DFT results

r2SCAN+D3(BJ)+SOC run on Hf4CN3 (P4/mmm), (110) surface, 11.3 Å film finished: work function = 2.30 eV
r²SCAN run on (112̄0)-oriented Al1 Ba2 Ga1 Pd6 surface (R3̄, No. 148), film 6.6 angstroms in thickness finished: work function = 3.69 eV
HSE run on (112̄0)-oriented Ge2 Mg1 Sr1 Zn2 surface (P3̄m1, No. 164), film 6.4 angstroms in thickness finished: work function = 4.08 eV
rev-vdW-DF2 run on (100)-oriented In1 Mg1 Pt1 surface (I4mm, No. 107), film 5.2 angstroms in thickness finished: work function = 4.28 eV
mBEEF run on (110)-oriented Ni2 Pt1 Rh1 surface (P4mm, No. 99), film 7.5 angstroms in thickness (remark: doubtful) finished: work function = 5.10 eV
GGA-PBEsol run on (112̄0)-oriented Au2 Nb1 surface (P6/mmm, No. 191), film 6.9 angstroms in thickness finished: work function = 5.17 eV
optB86b-vdW run on Ac2 At2 Sn1, As incorporated on the Sn sublattice (As(Sn)) in a sheet, substitution level 1/7 (remark: doubtful) finished: work function = 4.10 eV
GGA-PBEsol run on Mg2MnPd3 (P-3m1), (10-10) surface, 11.4 Å film (remark: not the ground state) finished: work function = 4.04 eV
HSE run on Ag1 Br1 Cl1, neutral Br antisite on the Cl site (Br(Cl)) in a sheet, supercell of 36 atoms (remark: doubtful: the run may have ended in a false, metastable or unconverged electronic or spin state) finished: work function = 6.66 eV
r²SCAN run on In1 Pt2 Y1, (010) slab, slab thickness of about 9 Å, indexed in the ordered cell, In atoms nearest the surface replaced with Ga finished: work function = 4.01 eV
HSE run on W2IrRh, (110) film, about 8 Å thick, with Co for the outermost Rh (remark: doubtful) finished: work function = 4.62 eV
DFT-LDA run on (110)-oriented Ag1 Cu7 surface (P4/mmm, No. 123), film 5.5 angstroms in thickness finished: work function = 4.75 eV
GGA-PBEsol run on (001)-oriented Bi3 Se2 Te2 surface (C2/m, No. 12), film 14.8 angstroms in thickness finished: work function = 4.05 eV
r²SCAN run on (112̄0)-oriented Mg1 Pd4 Sc2 Sn1 surface (R3̄m, No. 166), film 6.8 angstroms in thickness finished: work function = 4.09 eV
GGA-PBEsol run on Al1 Sr1, (101̄0) slab, thickness ~12 Å, In replacing the outermost Al atoms finished: work function = 2.96 eV
DFT-LDA run on InGaTe (P3m1), (11-20) surface, 10.4 Å film finished: work function = 4.13 eV